Computed values

At the r2SCAN+rVV10 level, trigonal Ge2As2Se5 (P-3m1) shows an elongation of the equilibrium shape of 1, a flatness of the equilibrium shape of 1.78, a share of the equilibrium shape on its main form of face of 40 %, a mean surface energy of the equilibrium shape of 0.258 J/m², a formation energy of a 5 nm particle of -0.079 eV per atom and a sphericity of the equilibrium shape of 0.88. According to r2SCAN (on a learned potential's structures, which DFT didn't relax again where its forces were small, with any size correction from that potential's own relaxations), orthorhombic CaBeO2 (P2_12_12_1) (ion: H, by: interstitial, directions: 1) has a migration barrier for interstitial H along the easiest path of 0.391 eV. At the r2SCAN+rVV10 level, trigonal Ti4In2CO (P-3m1) shows a density of 6.41 g/cm³, an energy above competing phases of 53 meV/atom, a cohesive energy of 5.58 eV/atom and a states at Fermi level of 0.45 per eV per atom. According to r2SCAN meta-GGA, F_i in cubic Fe7InN2 (Fm-3m) has a volume that one added F atom takes up of 10.7 Å³ and a change of the cell's net moment with one F atom added of 1.98 μB. According to r2SCAN meta-GGA, monoclinic PbSi29N40 (Pm) has a density of 3.54 g/cm³, an energy above competing phases of 58 meV/atom and a cohesive energy of 5.89 eV/atom. According to a search for surface states (r2SCAN), Be2PN3 (Cmc21) has a calculated reach of empty surface states into the gap of 0.15 eV, a calculated reach of filled surface states into the gap of 0.18 eV and a calculated part of the gap that surface states fill of 0.33 eV. At the r2SCAN meta-GGA level, V_Cr[0] in monoclinic MgCr2S4 (C2/m) (Cr-rich chemical potentials) shows a formation energy of 5.3 eV. At the r2SCAN meta-GGA level, tetragonal ScZrSb (I4/mmm) shows a formation energy of -0.8 eV/atom. At the r2SCAN meta-GGA level, monoclinic FeCo6Al3 (P2_1/m) shows a formation energy of -0.3 eV/atom. At the r2SCAN meta-GGA level, a (001)-oriented surface of monoclinic Sr3WO6 (P2_1/c) shows a surface energy of 1.0 J/m2. According to r2SCAN+rVV10, a (111)-oriented surface of fcc Ir (Fm-3m) has a surface energy of 3.0 J/m2. At the r2SCAN meta-GGA level, AlRu2O6 (P321) shows a bulk modulus of 247 GPa.